DFT results

| compound | space group | theory | result |
|---|---|---|---|
| Ca2Al2O5 (dicalcium aluminate) | #69 | r²SCAN | Ca rms displacement from equilibrium along a, ⟨u_a²⟩^(1/2), at 298 K 0.081 angstrom; r.m.s. amplitude of vibration of calcium parallel to the b axis at 298 K 0.082 angstrom; root-mean-square displacement of calcium along the c axis at 298 K 0.065 angstrom; Al rms displacement from equilibrium along a, ⟨u_a²⟩^(1/2), at 298 K 0.062 angstrom; r.m.s. amplitude of vibration of aluminum parallel to the b axis at 298 K 0.066 angstrom; root-mean-square displacement of aluminum along the c axis at 298 K 0.082 angstrom |
| SrCa2SbN | #123 | r²SCAN | root-mean-square displacement of nitrogen along the c axis at 298 K 0.080 angstrom; u_rms,⊥c(N, 298 K) 0.085 angstrom |
| MnPtPaO6 | #15 | r²SCAN | Pa rms displacement from equilibrium along a, ⟨u_a²⟩^(1/2), at 298 K 0.059 angstrom; r.m.s. amplitude of vibration of protactinium parallel to the b axis at 298 K 0.058 angstrom; root-mean-square displacement of protactinium along the c axis at 298 K 0.086 angstrom; O rms displacement from equilibrium along a, ⟨u_a²⟩^(1/2), at 298 K 0.078 angstrom; r.m.s. amplitude of vibration of oxygen parallel to the b axis at 298 K 0.081 angstrom; root-mean-square displacement of oxygen along the c axis at 298 K 0.084 angstrom |
| KLiTmF5 | #14 | r²SCAN | Tm rms displacement from equilibrium along a, ⟨u_a²⟩^(1/2), at 298 K 0.075 angstrom; r.m.s. amplitude of vibration of thulium parallel to the b axis at 298 K 0.081 angstrom; root-mean-square displacement of thulium along the c axis at 298 K 0.075 angstrom; F rms displacement from equilibrium along a, ⟨u_a²⟩^(1/2), at 298 K 0.104 angstrom; r.m.s. amplitude of vibration of fluorine parallel to the b axis at 298 K 0.117 angstrom; root-mean-square displacement of fluorine along the c axis at 298 K 0.105 angstrom |
| Rb2LiVCl6 | C2/m | r2SCAN+U | Rb rms displacement from equilibrium along a, ⟨u_a²⟩^(1/2), at 298 K 0.171 angstrom; r.m.s. amplitude of vibration of rubidium parallel to the b axis at 298 K 0.171 angstrom; root-mean-square displacement of rubidium along the c axis at 298 K 0.192 angstrom; Li rms displacement from equilibrium along a, ⟨u_a²⟩^(1/2), at 298 K 0.185 angstrom; r.m.s. amplitude of vibration of lithium parallel to the b axis at 298 K 0.183 angstrom; root-mean-square displacement of lithium along the c axis at 298 K 0.157 angstrom |
| LiSrAs | #62 | r²SCAN | As rms displacement from equilibrium along a, ⟨u_a²⟩^(1/2), at 298 K 0.095 angstrom; r.m.s. amplitude of vibration of arsenic parallel to the b axis at 298 K 0.086 angstrom; root-mean-square displacement of arsenic along the c axis at 298 K 0.102 angstrom |
| ZnCO3 (zinc carbonate) | #62 | r²SCAN | Zn rms displacement from equilibrium along a, ⟨u_a²⟩^(1/2), at 298 K 0.090 angstrom; r.m.s. amplitude of vibration of zinc parallel to the b axis at 298 K 0.082 angstrom; root-mean-square displacement of zinc along the c axis at 298 K 0.092 angstrom; C rms displacement from equilibrium along a, ⟨u_a²⟩^(1/2), at 298 K 0.080 angstrom; r.m.s. amplitude of vibration of carbon parallel to the b axis at 298 K 0.075 angstrom; root-mean-square displacement of carbon along the c axis at 298 K 0.077 angstrom |
| Ba4B2ON4 | #64 | r²SCAN | O rms displacement from equilibrium along a, ⟨u_a²⟩^(1/2), at 298 K 0.131 angstrom; r.m.s. amplitude of vibration of oxygen parallel to the b axis at 298 K 0.102 angstrom; root-mean-square displacement of oxygen along the c axis at 298 K 0.101 angstrom; N rms displacement from equilibrium along a, ⟨u_a²⟩^(1/2), at 298 K 0.158 angstrom; r.m.s. amplitude of vibration of nitrogen parallel to the b axis at 298 K 0.124 angstrom; root-mean-square displacement of nitrogen along the c axis at 298 K 0.123 angstrom |
| Ba3HfSn2O9 | #164 | r²SCAN | root-mean-square displacement of barium along the c axis at 298 K 0.075 angstrom; u_rms,⊥c(Ba, 298 K) 0.075 angstrom; root-mean-square displacement of hafnium along the c axis at 298 K 0.052 angstrom; u_rms,⊥c(Hf, 298 K) 0.052 angstrom; root-mean-square displacement of tin along the c axis at 298 K 0.050 angstrom; u_rms,⊥c(Sn, 298 K) 0.050 angstrom |
| Zn2Sn3O8 | #12 | r²SCAN | Zn rms displacement from equilibrium along a, ⟨u_a²⟩^(1/2), at 298 K 0.078 angstrom; r.m.s. amplitude of vibration of zinc parallel to the b axis at 298 K 0.080 angstrom; root-mean-square displacement of zinc along the c axis at 298 K 0.079 angstrom; Sn rms displacement from equilibrium along a, ⟨u_a²⟩^(1/2), at 298 K 0.080 angstrom; r.m.s. amplitude of vibration of tin parallel to the b axis at 298 K 0.059 angstrom; root-mean-square displacement of tin along the c axis at 298 K 0.056 angstrom |
| BiNiIn2O6 | #146 | r2SCAN+U | root-mean-square displacement of oxygen along the c axis at 298 K 0.089 angstrom; u_rms,⊥c(O, 298 K) 0.084 angstrom |
| ordered Mg0.9375Zn0.0625O | #123 | r²SCAN | root-mean-square displacement of magnesium along the c axis at 298 K 0.063 angstrom; u_rms,⊥c(Mg, 298 K) 0.063 angstrom; root-mean-square displacement of zinc along the c axis at 298 K 0.067 angstrom; u_rms,⊥c(Zn, 298 K) 0.066 angstrom; root-mean-square displacement of oxygen along the c axis at 298 K 0.063 angstrom; u_rms,⊥c(O, 298 K) 0.063 angstrom |
| Li2Cu2TeO6 | #12 | r²SCAN | Te rms displacement from equilibrium along a, ⟨u_a²⟩^(1/2), at 298 K 0.062 angstrom; r.m.s. amplitude of vibration of tellurium parallel to the b axis at 298 K 0.053 angstrom; root-mean-square displacement of tellurium along the c axis at 298 K 0.071 angstrom; O rms displacement from equilibrium along a, ⟨u_a²⟩^(1/2), at 298 K 0.088 angstrom; r.m.s. amplitude of vibration of oxygen parallel to the b axis at 298 K 0.074 angstrom; root-mean-square displacement of oxygen along the c axis at 298 K 0.092 angstrom |
| BaHf4(PO4)6 | #148 | r²SCAN | root-mean-square displacement of barium along the c axis at 298 K 0.066 angstrom; u_rms,⊥c(Ba, 298 K) 0.199 angstrom; root-mean-square displacement of hafnium along the c axis at 298 K 0.061 angstrom; u_rms,⊥c(Hf, 298 K) 0.069 angstrom; root-mean-square displacement of phosphorus along the c axis at 298 K 0.073 angstrom; u_rms,⊥c(P, 298 K) 0.072 angstrom |
| Ba2SiTe2S2 | P21/m | r2SCAN+rVV10 | Te rms displacement from equilibrium along a, ⟨u_a²⟩^(1/2), at 298 K 0.124 angstrom; r.m.s. amplitude of vibration of tellurium parallel to the b axis at 298 K 0.133 angstrom; root-mean-square displacement of tellurium along the c axis at 298 K 0.111 angstrom; S rms displacement from equilibrium along a, ⟨u_a²⟩^(1/2), at 298 K 0.121 angstrom; r.m.s. amplitude of vibration of sulfur parallel to the b axis at 298 K 0.101 angstrom; root-mean-square displacement of sulfur along the c axis at 298 K 0.121 angstrom |
| Tl2CrO4 (thallium chromate) | #12 | r²SCAN | Tl rms displacement from equilibrium along a, ⟨u_a²⟩^(1/2), at 298 K 0.184 angstrom; r.m.s. amplitude of vibration of thallium parallel to the b axis at 298 K 0.193 angstrom; root-mean-square displacement of thallium along the c axis at 298 K 0.185 angstrom; Cr rms displacement from equilibrium along a, ⟨u_a²⟩^(1/2), at 298 K 0.148 angstrom; r.m.s. amplitude of vibration of chromium parallel to the b axis at 298 K 0.138 angstrom; root-mean-square displacement of chromium along the c axis at 298 K 0.160 angstrom |
| Ba3Zr2MoO9 | C2/m | r2SCAN+U | Mo rms displacement from equilibrium along a, ⟨u_a²⟩^(1/2), at 298 K 0.051 angstrom; r.m.s. amplitude of vibration of molybdenum parallel to the b axis at 298 K 0.052 angstrom; root-mean-square displacement of molybdenum along the c axis at 298 K 0.052 angstrom; O rms displacement from equilibrium along a, ⟨u_a²⟩^(1/2), at 298 K 0.090 angstrom; r.m.s. amplitude of vibration of oxygen parallel to the b axis at 298 K 0.091 angstrom; root-mean-square displacement of oxygen along the c axis at 298 K 0.091 angstrom |
| Cs3NiF7 | #127 | r2SCAN+U | root-mean-square displacement of cesium along the c axis at 298 K 0.140 angstrom; u_rms,⊥c(Cs, 298 K) 0.160 angstrom; root-mean-square displacement of nickel along the c axis at 298 K 0.105 angstrom; u_rms,⊥c(Ni, 298 K) 0.120 angstrom; root-mean-square displacement of fluorine along the c axis at 298 K 0.153 angstrom; u_rms,⊥c(F, 298 K) 0.171 angstrom |
| RbLiCrO4 | #159 | r²SCAN | root-mean-square displacement of oxygen along the c axis at 298 K 0.164 angstrom; u_rms,⊥c(O, 298 K) 0.156 angstrom |
| MnPt4 | #87 | r²SCAN | root-mean-square displacement of manganese along the c axis at 298 K 0.077 angstrom; u_rms,⊥c(Mn, 298 K) 0.075 angstrom; root-mean-square displacement of platinum along the c axis at 298 K 0.067 angstrom; u_rms,⊥c(Pt, 298 K) 0.069 angstrom |
| Ca2Cu2Ga | Immm | r²SCAN | Ca rms displacement from equilibrium along a, ⟨u_a²⟩^(1/2), at 298 K 0.111 angstrom; r.m.s. amplitude of vibration of calcium parallel to the b axis at 298 K 0.103 angstrom; root-mean-square displacement of calcium along the c axis at 298 K 0.106 angstrom; Cu rms displacement from equilibrium along a, ⟨u_a²⟩^(1/2), at 298 K 0.099 angstrom; r.m.s. amplitude of vibration of copper parallel to the b axis at 298 K 0.118 angstrom; root-mean-square displacement of copper along the c axis at 298 K 0.107 angstrom |
| inverse spinel copper ferrite | #74 | r2SCAN+U | Cu rms displacement from equilibrium along a, ⟨u_a²⟩^(1/2), at 298 K 0.066 angstrom; r.m.s. amplitude of vibration of copper parallel to the b axis at 298 K 0.067 angstrom; root-mean-square displacement of copper along the c axis at 298 K 0.086 angstrom; Fe rms displacement from equilibrium along a, ⟨u_a²⟩^(1/2), at 298 K 0.067 angstrom; r.m.s. amplitude of vibration of iron parallel to the b axis at 298 K 0.064 angstrom; root-mean-square displacement of iron along the c axis at 298 K 0.072 angstrom |
| 2H-niobium diselenide | #194 | r2SCAN+rVV10 | root-mean-square displacement of niobium along the c axis at 298 K 0.089 angstrom; u_rms,⊥c(Nb, 298 K) 0.071 angstrom; root-mean-square displacement of selenium along the c axis at 298 K 0.084 angstrom; u_rms,⊥c(Se, 298 K) 0.083 angstrom |
| Mg6ZnCoO8 | #123 | r2SCAN+U | root-mean-square displacement of magnesium along the c axis at 298 K 0.064 angstrom; u_rms,⊥c(Mg, 298 K) 0.065 angstrom; root-mean-square displacement of zinc along the c axis at 298 K 0.068 angstrom; u_rms,⊥c(Zn, 298 K) 0.067 angstrom; root-mean-square displacement of cobalt along the c axis at 298 K 0.061 angstrom; u_rms,⊥c(Co, 298 K) 0.061 angstrom |